Calculated properties

Formula, Space group, Method, Calculated electronic band gap [eV]
tetragonal Mg2PbGeBi4, I-4, r²SCAN, 0.00
tetragonal MoCu3Zn2, P4/mmm, HSE, 0.00